1. amorphous WO3 network, reaction W-O + H2 → W-H + H-O of one molecule with one W-O bond, at one 1.83 Å bond picked as typical, with the attacked W bonded to 6 O, and the leaving O to 2 W at an angle of 112° to the bond, before the molecule comes: r2SCAN+rVV10 (remark: a learned potential made the glass; its cells are open ones, with large voids) Bader charge of the attacked W 2.98 e, Bader charge of the leaving O -1.06 e